Simulation summary

Q: What does r2SCAN give for TiSn₂ in Fddd?
A: The shear modulus is 38 GPa and the elastic modulus is 96 GPa.

Task: estimate the r2SCAN result for Ba₂Rh₂Pb in Immm.
Answer: shear modulus 21 GPa and elastic modulus 54 GPa

Task: estimate the PBEsol result for Ni in Fm-3m.
Answer: shear modulus 110 GPa and elastic modulus 284 GPa
When it is measured, the shear modulus is 79.3 GPa (polycrystal) and the Young's modulus is 210 GPa (298 K).

Task: estimate the r2SCAN result for LaMg₂Si₂ in P4/mmm.
Answer: shear modulus 54 GPa and elastic modulus 128 GPa

Q: What does r2SCAN give for Ca2Rh3In in R-3m?
A: The shear modulus is 44 GPa and the elastic modulus is 116 GPa.

Task: estimate the r2SCAN+rVV10 result for Y₂O₂(O₂) in C2/m.
Answer: shear modulus 45 GPa and elastic modulus 123 GPa

Q: What does r2SCAN+rVV10 give for MgZn₃Te₄ in P4̄m2?
A: The shear modulus is 21 GPa and the elastic modulus is 54 GPa.

Q: What does PBEsol give for AlB2-type VB2 in P6/mmm?
A: The shear modulus is 257 GPa and the elastic modulus is 599 GPa.
Experiment gives it a Young's modulus of 510 GPa.

Task: estimate the r2SCAN result for Sc₄AsSe₃ in I4/mmm.
Answer: shear modulus 52 GPa and elastic modulus 130 GPa

Q: What does r2SCAN give for PrMoO₄ in C2/c?
A: The shear modulus is 58 GPa and the elastic modulus is 153 GPa.

Q: What does r2SCAN+rVV10 give for Ba2AlSe4 in P21/c?
A: The shear modulus is 17 GPa and the elastic modulus is 44 GPa.

Q: What does r2SCAN give for Ti₂CuN in Cmcm?
A: The shear modulus is 92 GPa and the elastic modulus is 237 GPa.

Q: What does r2SCAN give for YAgPb in P6̄2m?
A: The shear modulus is 36 GPa and the elastic modulus is 92 GPa.

Q: What does r2SCAN+D4 give for As4S5 in P21/m?
A: The shear modulus is 8 GPa and the elastic modulus is 19 GPa.

Q: What does r2SCAN give for CuAg3In in Pnma?
A: The shear modulus is 13 GPa and the elastic modulus is 38 GPa.

Task: estimate the r2SCAN result for YTaB₄ in Pbam.
Answer: shear modulus 188 GPa and elastic modulus 438 GPa